Simulation summary

formula; space group; theory; remark; energy of mixing ΔE_mix (reference states: ZrSn3Se8 and ZrTi3Se8, both in space group P2/m) [meV atom⁻¹]
ZrTiSn2Se8; P2; DFT-LDA; doubtful: it includes the strain energy of another functional's geometry; 22.47